Simulation summary

When CoMoSiGe (space group Pmm2) (lattice parameters set to MoRuSiGe values) is calculated with DFT-PBEsol, the total magnetic moment per atom is 0.03 Bohr magnetons per atom. We ran DFT-HSE06 on PbTiBa₂O₆ (space group Amm2) (-4.5% [100] uniaxial strain) and found that its computed energy band gap is 2.09 eV. When Ta₂SiGe (space group Pmmm) is calculated with DFT (LDA) (remark: without LO-TO splitting), the maximum zone-center phonon frequency (no LO-TO splitting) is 365 cm-1. We ran DFT-PBE on AlRuLa₂O₆ (space group P4/mmm) (remark: doubtful) and found that its largest local magnetic moment (spin contribution) is 0.515 μ_B. We ran WC on NaNbO3 (space group Amm2) and found that its average electron effective mass is 0.47 m_0. When Ti3Al5 (space group Pmmm) (+1% uniaxial strain along [100]) is calculated with DFT-r2SCAN, the DOS within ~0.2 eV of E_F is 0.533 states/eV per atom. We ran DFT (LDA) on TiHf₄N₅ (space group I4/mmm) ((001) plane strained biaxially by +1%) and found that its average volume per atom is 11.0 Å³/atom. When Si2GeN4 (space group P21/m) (+2.4% biaxial strain in the (100) plane) is calculated with DFT-PBEsol, the a-axis lattice constant is 7.677 angstrom, the lattice parameter b is 3.036 angstrom, the c is 7.959 angstrom, the D_calc is 3.846 g/cm^3, the mean nearest-neighbor separation is 1.763 angstrom and the shortest center-to-vertex distance in the Si coordination polyhedron is 1.735 angstrom. When SnCuO2 (space group P4mm) is calculated with rVV10 (remark: doubtful), the DOS within ~0.2 eV of E_F is 0.358 states/eV per atom. When InS (space group F-43m) (at 1.5 GPa) is calculated with PET-MAD-S 1.6 (machine-learned potential) (remark: doubtful: it includes the strain energy of another functional's geometry), the enthalpy relative to the C2/m phase is 518.9 meV/atom. We ran rVV10 on TiPdS4 (space group P2/m) and found that its avg. NN distance at the Ti site (6 neighbors) is 2.454 angstrom. We ran DFT-PBE on CaCo2Ga3 (space group Cmcm) and found that its average volume per atom is 16.5 Å³/atom.